Computed values

## Bi1 Cs1 Sn1(11-20) surface (P6_3mc)
r2SCAN meta-GGA results
E_surf: 0.31 J/m²

## TiNb2C3 (C2/m), (10-1) surface
r2SCAN meta-GGA results
WF: 3.63 eV

## N4 Sc6 Zn1 (I4/mmm)
phonons alone in r2SCAN, at 300 K results
electron MFP at 300 K from r²SCAN: 9.9 nm

## Rh3Ga7 (Im-3m)
r2SCAN meta-GGA results
heat of formation: -0.44 eV/atom

## ZnGa4Se5 (P-3m1)
DD-RSH-CAM with spin-orbit coupling results
theoretical band gap: 1.91 eV

## ZnNi3F8 (R-3)
HSE06 hybrid DFT results
maximum phonon frequency ω_max at Γ (HSE06, no NAC): 452 cm^-1
HSE06 I_IR of the most intense line: 1116 km/mol per formula unit
summed intensity of all IR-active modes per unit volume with the HSE06 hybrid functional: 21.44 km/mol per Å³
HSE06 intensity of the strongest IR band as a share of the total IR intensity: 42 %
position of the strongest IR peak (HSE06): 338 cm^-1

## B3 Ca5 F1 O9 (Cm)
r2SCAN, of the electrons alone, at long wavelengths results
birefringence magnitude: 0.052
RI: 1.669
measured: size of the birefringence = 0.053 (single crystal, at 589 nm)

## Cu3Al (I4/mmm), spin-orbit: if heavy
r2SCAN meta-GGA results
minimum over directions of the phonon-limited resistivity ρ at 300 K (r2SCAN, with SOC correction if any): 4.17 μΩ cm
maximum-to-minimum directional resistivity ratio from r2SCAN with any spin-orbit coupling correction: 1.11
phonon contribution to the resistivity at 77 K from Ziman's formula with the r2SCAN functional and any spin-orbit coupling (SOC) correction: 0.65 μΩ cm
d ln ρ_e-ph/dT at T = 300 K (r2SCAN, SOC-corrected where applicable): 0.368 % per K
τ_Drude (300 K, r2SCAN, SOC-corrected where applicable): 14.8 fs
bare plasma frequency from the r2SCAN functional, after any correction for spin-orbit effects: 8.77 eV

## As4 Hg1 (P2_12_12_1), temperature: 600, bands: hse06, carriers: electrons, doping: 19
strained cells' levels (r2SCAN, without spin-orbit coupling) results
electron deformation potential: 0.9 eV

## Cd2 Hg1 S2 Se1 (Cmc2_1)
strained cells' stresses (r2SCAN+rVV10) results
input longitudinal modulus for the AMSET calculation: 79 GPa

## Na1 O3 V1 (Amm2)
r2SCAN+U results
net magnetization: 0.00 Bohr magnetons per atom

## H6 Mg1 Ru1 Sc1 (F-43m)
r2SCAN meta-GGA results
theoretical band gap: 0.00 eV

## Cd4 F2 O7 Si2 (P2_1/c)
r2SCAN meta-GGA results
net magnetization: 0.00 Bohr magnetons per atom

## Al1 Be30 Cu1 Se32 (P-43m), temperature: 300
Boltzmann equation in PET-MAD, on a structure that the potential relaxed and DFT didn't results
fractional four-phonon scattering rate Γ_4/Γ_tot of heat-carrying phonons at 300 K from the Boltzmann transport equation (BTE) using an ML interatomic potential: 4.4 %
phonon mean free path at 50% cumulative lattice thermal conductivity at 300 K (BTE, machine-learning potential): 278.9 nm
MLIP lattice thermal conductivity in the a direction at 300 K from the phonon BTE: 31.70 W/m-K
b-axis lattice thermal conductivity at 300 K (machine-learned interatomic potential, phonon BTE): 31.70 W/m-K
lattice thermal conductivity along the c axis at 300 K (BTE, MLIP): 31.70 W/m-K

## La1 O1 Sb1 Zn1 (P4/nmm), temperature: 300
HSE06 hybrid DFT results
BTE-predicted c-direction phonon thermal conductivity κ_ph at 300 K in HSE06: 1.82 W/m-K

## Ge5 Nb19 (Pmmm), spin-orbit: if heavy
isotropic Eliashberg theory in r2SCAN results
isotropic Eliashberg T_c: 21.2 K